DFT results

Within r²SCAN+rVV10, the reaction NH3(g) → NH2* + H* (dissociative adsorption; NH2 goes to the Ga atom and H to the N atom) at two bonded surface atoms (bare Ga and bare N) on Mg-substituted bare GaN(10-10) (single Mg, nearest same-type top-layer site not bonded to the reaction site) (1.32 nm² cell) is found to have a length of the new N-Ga bond in the product of 1.96 Å and a length of the new H-N bond in the product of 1.02 Å.